Computed values

According to r2SCAN meta-GGA, AgCu₂AsS₄ (space group I4̄2m) has an electronic dielectric permittivity ε_el (r2SCAN meta-GGA) of 10.13.
According to HSE06 hybrid DFT, perovskite TbRhO₃ (remark: 4f levels left out) has a calculated minimum direct band gap of 2.58 eV.
At the r2SCAN+rVV10 level, a (111̄) slab of Ag₂Al₂SeS₃ (space group C2) shows an E_surf of 0.7 J/m2.
At the HSE06 hybrid DFT level, PbBi₁₂O₂₀ (space group I23) shows a smallest HSE06 direct gap between the first and second conduction bands near the band edge (up to 5 eV) of 0.09 eV.
At the band alignment (HSE06, as a correction to r2SCAN+rVV10) level, the (010) surface of CuMgInTe3 (space group Cm) shows a HSE06 limiting injection barrier from Si of -0.16 eV, a hole barrier height from Si (HSE06, most stable facet) of -0.16 eV and a CBO vs Si (HSE06, most stable facet) of 0.44 eV.
According to r2SCAN meta-GGA, Rh₃Pt (space group I4/mmm) has a mean atomic volume of 14 Å³/atom.
According to r2SCAN+rVV10, against HSE06's band edges, interstitial N in Al2BiP (space group I-42d) has a donor ionisation energy (E_C − E_D) of 1.20 eV, an acceptor energy level E_A measured from the top of the valence band of 0.79 eV and a depth of the defect's deepest level from the nearer band edge of 0.67 eV.
According to r2SCANh, ZrZn₈Ge₃Si₄P₁₆ (space group I4̄) has a mean atomic volume of 20 Å³/atom.
At the r2SCAN+rVV10 level, the neutral point defect V_Te in MgCd₄Te₅ (space group I4̄) shows a total magnetic moment difference (cell with one vacancy minus perfect cell) of 0.00 μB.
At the r2SCAN meta-GGA level, a (011) slab of Ca₂ZnAs₂ (space group Cmc2₁) (remark: may be polar) shows an E_surf of 0.8 J/m2.
At the r2SCAN meta-GGA level, Y2ZrO5 (space group P21/c) shows an electronic dielectric permittivity ε_el (r2SCAN meta-GGA) of 4.21.
According to r2SCAN meta-GGA, a (111) slab of ZrSi₂O₆ (space group C2/c) has an ionization potential of 6.8 eV.
According to r2SCAN+rVV10, indium trichloride (space group P6₃/mmc) has a mean atomic volume of 30 Å³/atom.
At the r2SCAN, against HSE06's band edges level, the point defect Ag_Zn in MgZnSi₂As₄ (space group I4̄) shows an acceptor energy level E_A measured from the top of the valence band of 0.50 eV, a depth of the defect's deepest level from the nearer band edge of 0.50 eV, a defect luminescence band maximum of 1.20 eV and a classical capture barrier height in the configuration coordinate diagram of 3.23 eV.
At the r2SCAN+rVV10 level, TlCa₂Cl₅ (space group Cmcm) shows a mean atomic volume of 28 Å³/atom.
According to r2SCAN+rVV10, the (0001) surface of NiSnCl6 (space group P-31c) has an electron affinity at the semilocal level of 4.92 eV and an ionisation potential from a semi-local functional of 7.70 eV.
At the r2SCAN meta-GGA level, PuNi3-type NdIr₃ shows a formation energy per atom of -0.6 eV atom⁻¹.
According to HSEsol, Ga₂TeSe₄ (space group I4/m) has a mean atomic volume of 25 Å³/atom.
At the DD-r2SCANH with spin-orbit coupling level, gasparite-(La) (lanthanum orthoarsenate) shows a calculated E_gap of 7.8 eV.
According to HSE06 hybrid DFT, Ag₂GeTeO₆ (space group R3) has a calculated minimum direct band gap of 2.11 eV, a calculated SOC-corrected band gap of 2.06 eV, a calculated density of 6.54 g/cc and an energy relative to competing phases of -19 meV/atom.
At the r2SCAN meta-GGA level, Ag₆TlTe₂ (space group P4/mmm) shows a calculated density of 8.55 g/cc, an energy relative to competing phases of 35 meV/atom, a cohesive energy per atom of 2.74 eV atom⁻¹ and a DOS at E_F of 0.17 per eV per atom.
According to r2SCAN meta-GGA, SnTe₃ (space group P2₁/m) has a mean atomic volume of 35 Å³/atom.
At the r2SCAN+rVV10 level, Zn₈Se₇S (space group F4̄3m) shows a net magnetic moment μ of 0.0 μB per atom.
At the r2SCAN+rVV10 level, Li₂ZnGeTeS₃ (space group P1) shows a calculated E_gap of 2.4 eV.